First-principles data

formula; space group; theory; enthalpy of formation [eV atom⁻¹]; lab value
cubic Ge63 Rh1; P-43m, cubic; DFT (r2SCAN); 0.01; -
tetragonal Fe4 Si1; I4/m, tetragonal; DFT (r2SCAN); -0.12; -
Zr2V2C3; C2/m; DFT (PBEsol); -0.77; -
orthorhombic Al2 Co1 Hf1; Cmcm, orthorhombic; DFT (r2SCAN); -0.52; -
trigonal Bi2 Ge2 Se5; P-3m1, trigonal; DFT (r2SCAN); -0.29; -
CaVO2; R-3m; r2SCAN+U; -2.71; -
trigonal Al8 Mg3 Na1; P3m1, trigonal; DFT (r2SCAN); 0.01; -
Nb2Mn3Al; P63/mmc; DFT (r2SCAN); -0.19; -
Zr6NiGa2; P-62m; DFT (r2SCAN); -0.45; -
cubic O8 Ra6 V1; Fm-3m, cubic; DFT (r2SCAN); -2.50; -
orthorhombic Ba4 Ge1 Se8 Si1; Pmc2_1, orthorhombic; r2SCAN+rVV10; -1.63; -
cubic Rh1 Ti7; Im-3m, cubic; DFT (r2SCAN); -0.18; -
monoclinic ZnC4H2O4·2H2O; Cc, monoclinic; r2SCAN+rVV10; -0.91; -
rhombohedral Ag1 O2 Sc1; R-3m, rhombohedral; DFT (r2SCAN); -2.38; -
B1 MgO; -; DFT (r2SCAN); -2.97; formation enthalpy = -601.7 kJ/mol (298 K, coarse-crystalline)
Ge4As2Te7; R-3m; r2SCAN+rVV10; -0.01; -